Simulation summary

We ran HSE06 with spin-orbit coupling on GaCdAsS (R3m, #160) (donors: 5, acceptors: 5, bias: 0.3) and found that its computed excess of the smallest direct bandgap over the fundamental bandgap is 0.00 eV and its DOS effective mass of electrons in the n region is 0.12 mₑ.
We ran HSE06 with spin-orbit coupling on In2Ga2GeSiAs3P (Cm) (donors: 10, acceptors: 10, bias: 0.3) and found that its computed excess of the smallest direct bandgap over the fundamental bandgap is 0.00 eV and its DOS effective mass of electrons in the n region is 0.19 mₑ.